Computed values

compound & system & theory & remark & result \\
\hline
amorphous InGaZnO4 (cooled at 270 K/ps) & O atom (bonded to 1 In, 1 Ga and 1 Zn; 2.76 Å from the defect) at an O vacancy with one H 3.6 Å away (charge -1; as H on metal; the missing O was bonded to 2 In and 1 Ga; the metals nearest to the vacant site are Zn at 1.5 Å, In at 1.9 Å, Zn at 2.1 Å, Zn at 2.6 Å and Ga at 3.0 Å) & r²SCAN & such values missed their lab check; a learned potential made the glass; metals trap two of the electrons, and in HSE06 such forms are almost never as stable as charge +1; includes a lasting rearrangement of the glass & nuclear quadrupole coupling constant C_Q of ¹⁷O 6.18 MHz; EFG asymmetry parameter η 0.07 \\
amorphous mixed oxide of indium, gallium and zinc in the atomic proportions 1:4:1 & O atom (bonded to 1 In and 2 Ga; to 2 In and 2 Ga without the defect; 3.24 Å from the defect) at interstitial H (charge +1; as a hydroxyl; nearest metals Ga at 2.3 Å, In at 2.8 Å, Ga at 3.0 Å, Zn at 3.1 Å and Ga at 3.2 Å) & HSE06 on r2SCAN geometries & such values missed their lab check; a learned potential made the glass; includes a lasting rearrangement of the glass & nuclear quadrupole coupling constant C_Q of ¹⁷O 4.86 MHz \\
amorphous InGaO_x (In/Ga = 1/5) & O atom (bonded to 2 In and 1 Ga at 1.80 to 2.18 Å), non-defective cell, melt-quench realization 8 & r²SCAN & such values missed their lab check; a learned potential made the glass & nuclear quadrupole coupling constant C_Q of ¹⁷O 3.80 MHz; EFG asymmetry parameter η 0.69 \\
amorphous mixed oxide of indium, gallium and zinc in the atomic proportions 10:1:1 & O atom (bonded to 2 In, 1 Ga and 1 Zn; 3.57 Å from the defect) at an O vacancy holding two H (charge +2; as one H on metal and a hydroxyl; the missing O was bonded to 2 In and 1 Ga; nearest metals Ga at 1.8 Å, In at 2.0 Å, In at 2.3 Å, In at 3.2 Å and In at 3.5 Å) & HSE06 on r2SCAN geometries & such values missed their lab check; a learned potential made the glass & nuclear quadrupole coupling constant C_Q of ¹⁷O 3.49 MHz \\
amorphous In-Zn oxide (In:Zn = 5:1) & O atom (bonded to 3 In and 1 Zn; 3.64 Å from the defect) at interstitial H (charge +1; as a hydroxyl; nearest metals Zn at 2.3 Å, In at 2.4 Å, In at 2.4 Å, In at 2.6 Å and In at 3.7 Å) & HSE06 on r2SCAN geometries & such values missed their lab check; a learned potential made the glass & nuclear quadrupole coupling constant C_Q of ¹⁷O 2.97 MHz \\
amorphous In-Ga-Zn oxide (In:Ga:Zn = 4:1:1) & O atom (bonded to 2 In and 1 Ga; to 3 In and 1 Ga without the defect; 3.48 Å from the defect) at an O vacancy holding one H (charge -1; as H on metal; the missing O was bonded to 4 In; nearest metals In at 1.8 Å, In at 2.1 Å, In at 2.5 Å, In at 2.5 Å and Ga at 3.4 Å) & r²SCAN & such values missed their lab check; a learned potential made the glass; it may ionize in a larger cell; metals trap two of the electrons, and in HSE06 such forms are almost never as stable as charge +1 & nuclear quadrupole coupling constant C_Q of ¹⁷O 3.84 MHz; EFG asymmetry parameter η 0.76 \\
amorphous Ga-Zn oxide (Ga:Zn = 5:1) & O atom (bonded to 2 Ga and 1 Zn; 2.84 Å from the defect) at interstitial H (charge -1; as H on metal; nearest metals Zn at 1.7 Å, Ga at 1.7 Å, Zn at 2.8 Å, Ga at 3.1 Å and Ga at 3.1 Å) & r²SCAN & such values missed their lab check; a learned potential made the glass; usually not the lowest form at this charge & nuclear quadrupole coupling constant C_Q of ¹⁷O 6.08 MHz; EFG asymmetry parameter η 0.45 \\
amorphous InGaO_x (In/Ga = 1/2) & O atom (bonded to 1 In and 2 Ga at 1.82 to 2.03 Å), non-defective cell, melt-quench realization 8 & HSE06 on r2SCAN geometries & such values missed their lab check; a learned potential made the glass & nuclear quadrupole coupling constant C_Q of ¹⁷O 5.67 MHz \\
amorphous InZnO_x (In/Zn = 1/5) & O atom (bonded to 2 In and 2 Zn; 3.34 Å from the defect) at interstitial H (charge +1; as a hydroxyl; nearest metals Zn at 2.2 Å, Zn at 2.4 Å, Zn at 2.5 Å, Zn at 2.6 Å and Zn at 3.0 Å) & r²SCAN & such values missed their lab check; a learned potential made the glass; includes a lasting rearrangement of the glass & nuclear quadrupole coupling constant C_Q of ¹⁷O -2.40 MHz; EFG asymmetry parameter η 0.36 \\
amorphous mixed oxide of indium, gallium and zinc in the atomic proportions 2:1:2 & O atom (bonded to 2 In and 1 Zn; to 2 In, 1 Ga and 1 Zn without the defect; 3.25 Å from the defect) at an O vacancy holding two H (charge +2; as one H on metal and a hydroxyl; the missing O was bonded to 3 In and 1 Zn; nearest metals Zn at 1.9 Å, In at 2.1 Å, In at 2.2 Å, Ga at 3.7 Å and In at 3.8 Å) & r²SCAN & such values missed their lab check; a learned potential made the glass; the sign means little, as η is near 1 & nuclear quadrupole coupling constant C_Q of ¹⁷O -3.70 MHz; EFG asymmetry parameter η 0.92 \\
amorphous InGaO_x (In/Ga = 3/1) & O atom (bonded to 2 In and 1 Ga at 1.80 to 2.30 Å), non-defective cell, melt-quench realization 5 & r²SCAN & such values missed their lab check; a learned potential made the glass & nuclear quadrupole coupling constant C_Q of ¹⁷O 4.20 MHz; EFG asymmetry parameter η 0.74 \\
amorphous InGaO_x (In/Ga = 2/1) & O atom (bonded to 3 In and 1 Ga; 2.47 Å from the defect) at interstitial H (charge -1; as H on metal; nearest metals In at 1.8 Å, In at 2.0 Å, In at 2.1 Å, Ga at 3.2 Å and In at 3.5 Å) & HSE06 on r2SCAN geometries & such values missed their lab check; a learned potential made the glass; usually not the lowest form at this charge & nuclear quadrupole coupling constant C_Q of ¹⁷O -1.61 MHz \\
amorphous In-Zn oxide (In:Zn = 1:3) & O atom (bonded to 1 In and 3 Zn; 3.10 Å from the defect) at interstitial H (charge +1; as a hydroxyl; nearest metals Zn at 2.3 Å, Zn at 2.4 Å, Zn at 2.5 Å, Zn at 2.8 Å and In at 3.3 Å) & LAK on r2SCAN geometries & such values missed their lab check; a learned potential made the glass; includes a lasting rearrangement of the glass & nuclear quadrupole coupling constant C_Q of ¹⁷O 2.18 MHz \\
amorphous In-Ga-Zn oxide (In:Ga:Zn = 2:3:1) & O atom (bonded to 1 In, 1 Ga and 2 Zn at 1.89 to 2.38 Å), defect-free, quenched sample 5 & HSE06 on r2SCAN geometries & such values missed their lab check; a learned potential made the glass & nuclear quadrupole coupling constant C_Q of ¹⁷O 2.65 MHz \\
amorphous mixed oxide of indium, gallium and zinc in the atomic proportions 2:1:3 & O atom (bonded to 2 In and 1 Zn; 2.92 Å from the defect) at interstitial H (charge -1; as a hydroxyl; nearest metals Zn at 2.6 Å, Zn at 2.6 Å, In at 2.6 Å, In at 2.8 Å and In at 2.8 Å) & HSE06 on r2SCAN geometries & such values missed their lab check; a learned potential made the glass; it may ionize in a larger cell; metals trap two of the electrons, and in HSE06 such forms are almost never as stable as charge +1; includes a lasting rearrangement of the glass & nuclear quadrupole coupling constant C_Q of ¹⁷O 5.30 MHz \\
amorphous mixed oxide of indium, gallium and zinc in the atomic proportions 3:1:1 & O atom (bonded to 3 In and 1 Ga at 1.87 to 2.35 Å), non-defective cell, melt-quench realization 7 & HSE06 on r2SCAN geometries & such values missed their lab check; a learned potential made the glass & nuclear quadrupole coupling constant C_Q of ¹⁷O 3.40 MHz \\
amorphous InZnO_x (In/Zn = 1/2) & O atom (bonded to 1 In and 2 Zn; to 1 In and 3 Zn without the defect; 1.68 Å from the defect) at interstitial H (charge -1; as a hydroxyl; nearest metals Zn at 2.2 Å, Zn at 2.4 Å, Zn at 2.5 Å, In at 2.7 Å and In at 2.7 Å) & r²SCAN & such values missed their lab check; a learned potential made the glass; metals trap two of the electrons, and in HSE06 such forms are almost never as stable as charge +1; includes a lasting rearrangement of the glass & nuclear quadrupole coupling constant C_Q of ¹⁷O 3.26 MHz; EFG asymmetry parameter η 0.28 \\
amorphous mixed oxide of indium, gallium and zinc in the atomic proportions 1:2:1 & O atom (bonded to 2 Ga and 1 Zn; 3.44 Å from the defect) at interstitial H (charge -1; as a hydroxyl; nearest metals Zn at 2.5 Å, Zn at 2.5 Å, Ga at 2.6 Å, Ga at 2.6 Å and Ga at 2.9 Å) & LAK on r2SCAN geometries & such values missed their lab check; a learned potential made the glass; metals trap two of the electrons, and in HSE06 such forms are almost never as stable as charge +1; includes a lasting rearrangement of the glass; the sign means little, as η is near 1 & nuclear quadrupole coupling constant C_Q of ¹⁷O -4.29 MHz \\
amorphous GaZnO_x (Ga/Zn = 1/2) & O atom (bonded to 2 Ga and 2 Zn; to 1 Ga and 2 Zn without the defect; 2.94 Å from the defect) at interstitial H (charge -1; as a hydroxyl; nearest metals Ga at 2.4 Å, Ga at 2.5 Å, Zn at 2.8 Å, Ga at 2.8 Å and Zn at 3.3 Å) & HSE06 on r2SCAN geometries & such values missed their lab check; a learned potential made the glass; it may ionize in a larger cell; metals trap two of the electrons, and in HSE06 such forms are almost never as stable as charge +1; includes a lasting rearrangement of the glass; the sign means little, as η is near 1 & nuclear quadrupole coupling constant C_Q of ¹⁷O -3.67 MHz \\
amorphous InZnO_x (In/Zn = 2/1) & O atom (bonded to 4 Zn at 1.92 to 1.99 Å), non-defective cell, melt-quench realization 3 & HSE06 on r2SCAN geometries & such values missed their lab check; a learned potential made the glass; the sign means little, as η is near 1 & nuclear quadrupole coupling constant C_Q of ¹⁷O -1.10 MHz \\
amorphous mixed oxide of indium, gallium and zinc in the atomic proportions 3:2:1 & O atom (neighbours Ga at 1.95 Å (which has 4 O), Zn at 2.09 Å (5 O), In at 2.20 Å (5 O), In at 2.23 Å (6 O); 2.53 Å from the defect) at an O vacancy holding one H (charge +1; as H on metal; the missing O was bonded to 1 In, 1 Ga and 1 Zn; nearest metals Ga at 1.8 Å, In at 2.1 Å, Zn at 2.3 Å, Ga at 3.1 Å and In at 3.7 Å) & r²SCAN & such values missed their lab check; a learned potential made the glass & nuclear quadrupole coupling constant C_Q of ¹⁷O 2.65 MHz; EFG asymmetry parameter η 0.57 \\
amorphous Ga-Zn oxide (Ga:Zn = 1:1) & O atom (bonded to 2 Ga and 1 Zn; 3.72 Å from the defect) at an O vacancy (charge +2; the missing O was bonded to 1 Ga and 2 Zn; nearest metals Zn at 2.5 Å, Zn at 2.5 Å, Ga at 2.8 Å, Ga at 3.1 Å and Ga at 3.4 Å) & HSE06 on r2SCAN geometries & such values missed their lab check; a learned potential made the glass; includes a lasting rearrangement of the glass & nuclear quadrupole coupling constant C_Q of ¹⁷O 5.71 MHz \\
amorphous In-Ga oxide (In:Ga = 1:1) & O atom (bonded to 2 In and 1 Ga; 3.99 Å from the defect) at an O vacancy (charge +2; the missing O was bonded to 2 In and 2 Ga; nearest metals Ga at 2.0 Å, Ga at 2.1 Å, In at 2.4 Å, In at 2.5 Å and Ga at 3.2 Å) & LAK on r2SCAN geometries & such values missed their lab check; a learned potential made the glass & nuclear quadrupole coupling constant C_Q of ¹⁷O 3.94 MHz \\
Ga₂O₃ (amorphous) & O atom (bonded to 3 Ga at 1.90 to 2.04 Å), non-defective cell, melt-quench realization 8 & r²SCAN & such values missed their lab check; a learned potential made the glass & nuclear quadrupole coupling constant C_Q of ¹⁷O -4.08 MHz; EFG asymmetry parameter η 0.66 \\
amorphous In-Ga-Zn oxide (In:Ga:Zn = 1:3:6) & O atom (bonded to 1 Ga and 2 Zn; 3.54 Å from the defect) at an O vacancy holding one H (charge -1; as H on metal; the missing O was bonded to 2 Ga and 2 Zn; nearest metals Zn at 1.8 Å, Zn at 2.2 Å, Ga at 2.7 Å, Ga at 3.1 Å and Ga at 3.4 Å) & HSE06 on r2SCAN geometries & such values missed their lab check; a learned potential made the glass; it may ionize in a larger cell; metals trap two of the electrons, and in HSE06 such forms are almost never as stable as charge +1; the sign means little, as η is near 1 & nuclear quadrupole coupling constant C_Q of ¹⁷O 4.39 MHz \\
In₂O₃ (amorphous) & O atom (bonded to 4 In; 3.10 Å from the defect) at interstitial H (charge -1; as a hydroxyl; nearest metals In at 2.4 Å, In at 2.6 Å, In at 2.6 Å, In at 2.9 Å and In at 2.9 Å) & LAK on r2SCAN geometries & such values missed their lab check; a learned potential made the glass; it may ionize in a larger cell; metals trap two of the electrons, and in HSE06 such forms are almost never as stable as charge +1; includes a lasting rearrangement of the glass; the sign means little, as η is near 1 & nuclear quadrupole coupling constant C_Q of ¹⁷O -1.48 MHz \\
amorphous mixed oxide of indium, gallium and zinc in the atomic proportions 1:1:2 & O atom (neighbours Ga at 1.88 Å (which has 4 O), Zn at 1.99 Å (4 O), Zn at 2.01 Å (4 O), Zn at 2.02 Å (4 O); 2.99 Å from the defect) at an O vacancy holding one H (charge +1; as H on metal; the missing O was bonded to 2 Ga and 1 Zn; nearest metals Ga at 1.8 Å, Zn at 2.2 Å, Ga at 2.9 Å, Zn at 3.1 Å and Zn at 3.2 Å) & r²SCAN & such values missed their lab check; a learned potential made the glass; includes a lasting rearrangement of the glass & nuclear quadrupole coupling constant C_Q of ¹⁷O -2.98 MHz; EFG asymmetry parameter η 0.45 \\
amorphous GaZnO_x (Ga/Zn = 1/5) & O atom (bonded to 4 Zn; 3.09 Å from the defect) at an O vacancy holding one H (charge +1; as H on metal; the missing O was bonded to 4 Zn; nearest metals Zn at 1.8 Å, Zn at 1.9 Å, Zn at 2.6 Å, Zn at 2.7 Å and Zn at 3.1 Å) & LAK on r2SCAN geometries & such values missed their lab check; a learned potential made the glass & nuclear quadrupole coupling constant C_Q of ¹⁷O -2.53 MHz \\
amorphous GaZnO_x (Ga/Zn = 2/1) & O atom (bonded to 2 Ga and 1 Zn; 3.45 Å from the defect) at an O vacancy with one H 3.4 Å away (charge +1; as H on metal; the missing O was bonded to 2 Ga and 1 Zn; the metals nearest to the vacant site are Ga at 1.7 Å, Ga at 2.0 Å, Zn at 2.1 Å, Ga at 3.3 Å and Zn at 3.4 Å) & r²SCAN & such values missed their lab check; a learned potential made the glass & nuclear quadrupole coupling constant C_Q of ¹⁷O 4.63 MHz; EFG asymmetry parameter η 0.10 \\
amorphous mixed oxide of indium, gallium and zinc in the atomic proportions 5:1:6 & O atom (bonded to 1 Ga and 3 Zn at 1.89 to 2.12 Å), non-defective cell, melt-quench realization 6 & HSE06 on r2SCAN geometries & such values missed their lab check; a learned potential made the glass & nuclear quadrupole coupling constant C_Q of ¹⁷O -2.32 MHz \\